{"formula": "Zr₃CuGa₅", "sg": "P-62m, hexagonal", "xc": "LAK", "remark": "doubtful: it includes the strain energy of another functional's geometry", "E_f [eV/atom]": -0.50}
{"formula": "Ba₂LuPO₆", "sg": "Fm-3m, cubic", "xc": "DFT-HSE06", "remark": "doubtful: it includes the strain energy of another functional's geometry", "E_f [eV/atom]": -2.84}
{"formula": "PtNO2F6", "sg": "Cmmm", "xc": "r²SCAN+D3(BJ)", "E_f [eV/atom]": -1.08}
{"formula": "Ga5B3N6As2", "sg": "P3m1", "xc": "DFT-r2SCAN", "E_f [eV/atom]": -0.25}
{"formula": "HfZr₂Al", "sg": "I4/mmm, tetragonal", "xc": "DFT-PBEsol", "E_f [eV/atom]": -0.26}
{"formula": "WMo₃N₄", "sg": "P-3m1, trigonal", "xc": "optB88-vdW", "E_f [eV/atom]": -0.73}
{"formula": "Li₂ZnSiS₄", "sg": "I-42m, tetragonal", "xc": "DFT-HSE06", "E_f [eV/atom]": -1.11}
{"formula": "ZnHg₂Cu₃", "sg": "P-3m1, trigonal", "xc": "DFT-HSE06", "E_f [eV/atom]": 0.03}
{"formula": "Cd₅Hg₃S₈", "sg": "P3m1, trigonal", "xc": "DFT (LDA)", "remark": "doubtful: it includes the strain energy of another functional's geometry", "E_f [eV/atom]": -0.52}
{"formula": "SrLaAgIn", "sg": "F-43m", "xc": "DFT-PBEsol", "E_f [eV/atom]": -0.34}
{"formula": "NaLiBe₂As₂", "sg": "P-3m1, trigonal", "xc": "AM05", "E_f [eV/atom]": -0.37}
{"formula": "RbInO2", "sg": "R-3m", "xc": "PBEsol+D3", "E_f [eV/atom]": -1.76}